trigonal MoSSe in P-3m1, No. 164 was studied in optB88-vdW, where its calculated direct band gap equals 1.507 eV.
Within r²SCAN, a sheet of gallium monotelluride (under an in-plane biaxial strain of +0.75%) is found to have a calculated direct band gap of 2.056 eV.